When LuNpO4 in #166 is calculated with r²SCAN, the volume is 12.4 Å^3/atom.
We ran r²SCAN on Y4Nb2Zn3C3 in #15 and found that its volume is 18.2 Å^3/atom.
We ran r²SCAN on MoMn2Ni9 in #123 and found that its volume is 11.4 Å^3/atom.
We ran r2SCAN+rVV10 on Cs5K3I8 in R-3m and found that its volume is 51.3 Å^3/atom.